DFT results

buckled-dimer Si0.5Ge0.5(100)p(2×2) surface without adsorbates, Cl atom (bonded to Si of the surface) of reacted Si2Cl6 (split into Cl5Si2 (on Ge) and Cl (on Si)), θ = 0.82 nm⁻²
functional: r²SCAN ΔSCF on r²SCAN+rVV10 geometries
remark: not checked against measurements; one random arrangement of the alloy; other products may be lower
Cl 2p3/2 XPS chemical shift referenced to the Cl atom bonded to Si in the free Si2Cl6 molecule: -2.53 eV
initial-state contribution to the chlorine 2p3/2 chemical shift from chlorine bonded to silicon in Si2Cl6 vapour: -0.57 eV
final-state effect on the Cl 2p3/2 core-electron binding energy shift from Cl bonded to Si in gaseous Si2Cl6: -1.96 eV

(-111)-oriented monoclinic ZrO2 after surface hydroxylation (4.5 × 10¹⁴ OH/cm² in bridging sites), Cl atom (bonded to Si) of intact adsorbed SiCl4, θ = 0.75 nm⁻²
functional: PBEsol ΔSCF on r²SCAN+rVV10 geometries
remark: not checked against measurements; partly dissociated, with a bond stretched by over 18%; a bond of the surface opens
Cl 2p3/2 XPS chemical shift referenced to the Cl atom bonded to Si in the free SiCl4 molecule: -3.39 eV

adsorbate-free W(110), Cl atom (bonded to Ta, and to 2 W of the surface; one of 2 alike) of intact adsorbed TaCl5, θ = 0.88 nm⁻²
functional: r²SCAN ΔSCF on r²SCAN+rVV10 geometries
remark: not checked against measurements; partly dissociated, with a bond stretched by over 18%; at best metastable, as a reacted form is lower
ΔE_B(Cl 2p3/2) + Φ(adsorbate-free surface), relative to the average over 5 Cl bonded to Ta in gaseous TaCl5: -1.93 eV
initial-state part of the Cl 2p3/2 shift (relative to Cl bonded to Ta in gaseous TaCl5, a mean over 5 such atoms, after adding the adsorbate-free surface's work function): 0.61 eV
final-state (screening) part of the Cl 2p3/2 shift (relative to Cl bonded to Ta in gaseous TaCl5, a mean over 5 such atoms, after adding the adsorbate-free surface's work function): -2.54 eV

adsorbate-free Mo(110), Cl atom (bonded to W, and to 3 Mo of the surface; one of 2 alike) of intact adsorbed WCl5, θ = 0.89 nm⁻²
functional: RPBE ΔSCF on r²SCAN+rVV10 geometries
remark: not checked against measurements; at best metastable, as a reacted form is lower
Cl 2p3/2 BE shift (after adding the work function of the surface without adsorbates, reference: Cl attached to H in HCl vapor): -3.41 eV

CoSi2(111) without adsorbates, its outer trilayer consisting of one Co plane between two Si planes, Cl atom (bonded to Si of the surface) of reacted MoOCl4 (split into Cl2MoO (on Co and Si), Cl (on Si) and Cl (on Co and Si)), θ = 0.91 nm⁻²
functional: RPBE ΔSCF on r²SCAN+rVV10 geometries
remark: not checked against measurements; other products may be lower
Cl 2p3/2 BE shift (after adding the work function of the surface without adsorbates, reference: Cl attached to Mo in MoOCl4 vapor): -2.25 eV

pristine C54 TiSi2(001), Cl atom (bonded to Ti of the surface; one of 2 alike) of reacted MoOCl4 (split into Cl2Mo (on Si and Ti), O (on Si and Ti) and 2 × Cl (on Ti)), θ = 0.64 nm⁻²
functional: r²SCAN ΔSCF on r²SCAN+rVV10 geometries
remark: not checked against measurements; the thin slab distorts; the surface is metastable, as it has a lower form; other products may be lower
Cl 2p3/2 BE shift (after adding the work function of the surface without adsorbates, reference: Cl attached to Mo in MoOCl4 vapor): -4.11 eV
Cl 2p3/2 BE shift, initial-state part (adsorbate-free surface WF added, reference: Cl bonded to Mo in gas-phase MoOCl4): -2.07 eV
electronic relaxation part of the work-function-corrected chlorine 2p3/2 XPS shift vs. Cl attached to Mo in MoOCl4 vapour (Φ of the adsorbate-free surface added): -2.04 eV

bare TiN(100) surface, Cl atom (in BCl2; bonded to B, and to Ti of the surface; one of 2 alike) of the adsorbed product of the step BCl3 → BCl2* + Cl*, θ = 0.86 nm⁻²
functional: r²SCAN ΔSCF on r²SCAN+rVV10 geometries
remark: not checked against measurements; the product may have lower forms
Cl 2p3/2 BE shift (after adding the work function of the surface without adsorbates, reference: Cl attached to B in BCl3 vapor): -4.44 eV
Cl 2p3/2 BE shift, initial-state part (adsorbate-free surface WF added, reference: Cl bonded to B in gas-phase BCl3): -1.70 eV
electronic relaxation part of the work-function-corrected chlorine 2p3/2 XPS shift vs. Cl attached to B in BCl3 vapour (Φ of the adsorbate-free surface added): -2.74 eV

bare β-Ga2O3(010), Cl atom (in AlCl2; bonded to Al) of reacted AlCl3 (split into AlCl2 (on Ga and O) and Cl (on Ga)), coverage 0.73 per nm²
functional: r²SCAN ΔSCF on r²SCAN+rVV10 geometries
remark: not checked against measurements; the surface is metastable, as it has a lower form; other products may be lower
Cl 2p3/2 XPS chemical shift referenced to the Cl atom bonded to Al in the free AlCl3 molecule: -1.45 eV
initial-state contribution to the chlorine 2p3/2 chemical shift from chlorine bonded to aluminum in AlCl3 vapour: -0.41 eV
final-state effect on the Cl 2p3/2 core-electron binding energy shift from Cl bonded to Al in gaseous AlCl3: -1.04 eV

α-cristobalite SiO2(101) surface with 4.9 NH2 groups per nm², Cl atom (in Cl5Si2; bonded to Si; one of 5 alike) of the adsorbed product of the step N-H* + Si2Cl6 → N-Si(SiCl3)Cl2* + HCl (SiCl3 = trichlorosilyl), θ = 0.61 nm⁻²
functional: PBEsol ΔSCF on r²SCAN+rVV10 geometries
remark: not checked against measurements; one of several forms of this termination; the surface is metastable, as it has a lower form; the product may have lower forms
Cl 2p3/2 XPS chemical shift referenced to the Cl atom bonded to Si in the free Si2Cl6 molecule: -1.59 eV

adsorbate-free Co(0001), Cl atom (bonded to 3 Co of the surface) of the adsorbed product of the step TiCl4 → TiCl3* + Cl*, θ = 1.19 nm⁻²
functional: PBEsol ΔSCF on r²SCAN+rVV10 geometries
remark: not checked against measurements; the product may have lower forms
Cl 2p3/2 BE shift (after adding the work function of the surface without adsorbates, reference: Cl attached to Ti in TiCl4 vapor): -2.23 eV

(0001) surface of β-Si3N4 with OH and NH coverages of 6.0 and 6.0 nm⁻², Cl atom (bonded to B; one of 2 alike) of intact adsorbed BCl3, θ = 0.67 nm⁻²
functional: r²SCAN ΔSCF on r²SCAN+rVV10 geometries
remark: not checked against measurements; the surface is metastable, as it has a lower form; a bond of the surface opens
Cl 2p3/2 XPS chemical shift referenced to the Cl atom bonded to B in the free BCl3 molecule: -2.73 eV
initial-state contribution to the chlorine 2p3/2 chemical shift from chlorine bonded to boron in BCl3 vapour: -1.63 eV
final-state effect on the Cl 2p3/2 core-electron binding energy shift from Cl bonded to B in gaseous BCl3: -1.10 eV

Si(100)-(2×1), with one H on each dimer atom, Cl atom (in Cl4HMo; bonded to Mo; 5.1 Å above the adsorbate-free surface's top heavy atom) of reacted MoOCl4 (split into Cl4Mo (on H) and O (on Si)), coverage 0.85 per nm²
functional: HSE06 ΔSCF on r²SCAN+rVV10 geometries
remark: not checked against measurements; other products may be lower; less sure, as electrons probably drifted into a level that the hole pulls down
Cl 2p3/2 XPS chemical shift referenced to the Cl atom bonded to Mo in the free MoOCl4 molecule: -2.54 eV

bare Ru(0001), Cl atom (bonded to Nb, and to 2 Ru of the surface; one of 2 alike) of intact adsorbed NbCl5, coverage 0.99 per nm²
functional: PBEsol ΔSCF on r²SCAN+rVV10 geometries
remark: not checked against measurements
ΔE_B(Cl 2p3/2) + Φ(adsorbate-free surface), relative to the average over 5 Cl bonded to Nb in gaseous NbCl5: -1.72 eV

bare NiAl(110) surface, Cl atom (bonded to Nb) of intact adsorbed NbCl5, θ = 1.08 nm⁻²
functional: RPBE ΔSCF on r²SCAN+rVV10 geometries
remark: not checked against measurements; a charge-transfer final state, so the main line may lie higher
ΔE_B(Cl 2p3/2) + Φ(adsorbate-free surface), relative to the average over 5 Cl bonded to Nb in gaseous NbCl5: -3.56 eV

hydroxylated m-HfO2(-111) with 2.3 terminal OH, 2.3 bridging OH and 2.3 H2O per nm², Cl atom (bonded to Hf of the surface; accepting an H bond from O; Cl-surface Hf 2.60 Å) of reacted Si2Cl6 (split into Cl4Si2 (on O) and 2 × Cl (on Hf)), θ = 0.76 nm⁻²
functional: HSE06 ΔSCF on r²SCAN+rVV10 geometries
remark: not checked against measurements; other products may be lower
Cl 2p3/2 XPS chemical shift referenced to the Cl atom bonded to Si in the free Si2Cl6 molecule: -3.31 eV

clean cubic TaN(100) in a distorted geometry, Cl atom (bonded to Mo, and to Ta of the surface; Cl-Mo 2.44 Å, Cl-surface Ta 2.41 Å; one of 2 alike) of intact adsorbed MoCl5, θ = 0.65 nm⁻²
functional: RPBE ΔSCF on r²SCAN+rVV10 geometries
remark: not checked against measurements; the thin slab distorts; the surface is metastable, as it has a lower form; may be in another magnetic state; the slab is probably too thin, so it may be 0.4 eV off
Cl 2p3/2 BE shift (after adding the work function of the surface without adsorbates, reference: Cl attached to H in HCl vapor): -4.94 eV